Computed values

crystal; symmetry; method; mixing energy relative to Ga3AsSb2 and Al3AsSb2 in the I-4m2 structure [meV/atom]; hole effective mass mh* harmonically averaged over directions [m0]
Al3Ga3As2Sb4; C222, #21; DFT-LDA; 3.681; 0.117